We ran HSE06-D3(BJ)//r2SCAN+rVV10 with a CCSD(T) cluster correction on the reaction SiHCl3(g) → SiCl3* + H* (dissociative adsorption) at two bonded surface atoms (bare Si and bare Si) on Si(110) with H termination away from the reaction site (A = 1.25 nm² per surface cell) (remark: not checked against measurements) and found that its adsorption energy before reaction, E(adsorbed) − E(separated) is -0.45 eV and its E(product) − E(separated reactants) is -2.32 eV.